Computed values

Formula & Symmetry & Case & Method & Remark & Surface energy [J/m2] \\
\hline
rhombohedral Mn$_2$NiPtSb$_2$ & R3m & (01$\bar{1}$5) slab & DFT (r2SCAN) & - & 1.19 \\
chalcopyrite BeSnAs2 & I-42d & (111) surface & DFT (r2SCAN) & may be polar & 0.93 \\
cubic copper(I) tetracyanoborate (CuBC$_4$N$_4$) & P$\bar{4}$3m & (211) slab & DFT (r2SCAN) & - & 0.39 \\
FeSbS & P21/c & (001) surface, no spin & DFT (r2SCAN) & - & 1.11 \\
Mg$_2$Tb Laves phase & - & (11$\bar{2}$3) slab & DFT (r2SCAN) & - & 1.02 \\
tetragonal ordered AlSb$_{0.5}$P$_{0.5}$ & I$\bar{4}$2d & (102) slab & DFT (r2SCAN) & - & 0.79 \\
cubic Co$_7$Fe & Im$\bar{3}$m & (211) slab & DFT (r2SCAN) & - & 2.74 \\
tetragonal Ga$_3$Mn & P4$_2$/mnm & (101) slab & DFT (r2SCAN) & - & 1.04 \\
orthorhombic La$_2$Os & Pnma & (001) slab & DFT (r2SCAN) & - & 0.73 \\
Cs2LiVO4 & Cmc21 & (010) surface & DFT (r2SCAN) & - & 0.16 \\
cubic potassium thioantimonate (K$_3$SbS$_4$) & I$\bar{4}$3m & (110) slab & DFT (r2SCAN) & may be polar & 0.65 \\
orthorhombic Ba$_2$Se$_3$Zn & Pnma & (001) slab & r2SCAN+rVV10 & - & 0.56 \\
Ag3BiTe4 & C2/m & (110) surface & r2SCAN+rVV10 & - & 0.42 \\
ScNi5 & P6/mmm & (0001) surface & DFT (r2SCAN) & - & 2.12 \\
cubic Pm$_4$Si$_3$ & I$\bar{4}$3d & (211) slab & DFT (r2SCAN) & - & 1.18 \\
hexagonal SbSi & P$\bar{6}$m2 & (0001) slab & DFT (r2SCAN) & - & 0.01 \\
monoclinic CrTcOF$_5$·4H$_2$O & P2$_1$ & (101) slab & r2SCAN+U+rVV10 & - & 0.71 \\
Zr3TiFe8 & R3m & (02-21) surface & DFT (r2SCAN) & - & 2.50 \\
tetragonal BeI$_4$Li$_2$ & I$\bar{4}$ & (116) slab & r2SCAN+rVV10 & - & 0.31 \\
Th6Mn23-type Co$_{23}$Hf$_6$ & - & (100) slab & DFT (r2SCAN) & - & 2.45 \\
tetragonal AuMg$_4$Rh$_3$ & I4/mmm & (116) slab & DFT (r2SCAN) & - & 1.64 \\
tetragonal Al$_2$MgN$_4$Sn & I$\bar{4}$2m & (112) slab & DFT (r2SCAN) & may be polar & 2.34 \\
monoclinic SeTe$_3$ & C2/m & (001) slab & r2SCAN+rVV10 & - & 0.25 \\
HfVW & Imma & (101) surface & DFT (r2SCAN) & - & 2.80 \\
inverse Heusler CoFe$_2$Ga & - & (311) slab & DFT (r2SCAN) & - & 2.02 \\
monoclinic C$_2$F$_6$Te$_2$ & P2$_1$/c & (021) slab & r2SCAN+D4 & - & 0.09 \\
orthorhombic sodium octahydrotriborate (NaB$_3$H$_8$) & Pmn2$_1$ & (210) slab & r2SCAN+rVV10 & - & 0.23 \\
orthorhombic B$_6$Mn$_2$Y & Immm & (130) slab & DFT (r2SCAN) & - & 2.46 \\
orthorhombic La$_3$Si$_4$Th$_3$ & Amm2 & (001) slab & DFT (r2SCAN) & - & 1.14 \\
monoclinic AlNbO$_6$Ti & Pc & (010) slab & DFT (r2SCAN) & - & 1.12 \\
cubic CNb$_3$Ni$_3$ & Fd$\bar{3}$m & (110) slab & DFT (r2SCAN) & - & 2.49 \\